trigonal MnBr₂ (manganese dibromide) [P-3m1] / LDA (remark: not the ground state) / magnetic moment per atom 1.67 μ_B/atom
monoclinic NaO₈Se₂V [C2/m] / r²SCAN / magnetic moment per atom 0.00 μ_B/atom
monoclinic FeNbSe₄ [P2/m], at 2 GPa / rev-vdW-DF2 / magnetic moment per atom 0.12 μ_B/atom
tetragonal HfO₆RuSr₂ [I4/m], ε_biax = +1% in the (100) plane / GGA-PBEsol / magnetic moment per atom 0.20 μ_B/atom
MnBi [Cmcm] / revPBE / magnetic moment per atom 1.85 μ_B/atom [experimental value: MnBi (P63/mmc): saturation moment per atom = 1.98 μB (0 K)]
hexagonal ordered Co₂Ge₀.₅Sn₀.₅ [P-6m2] / r²SCAN / magnetic moment per atom 0.75 μ_B/atom
rhombohedral AlBi₂FeO₆ [R3], ε_biax = +3% in the (0001) plane / GGA-PBEsol (remark: not the ground state) / magnetic moment per atom 0.50 μ_B/atom
orthorhombic CoGe₄Lu₂ [Cmcm] / GGA-PBE / magnetic moment per atom 0.00 μ_B/atom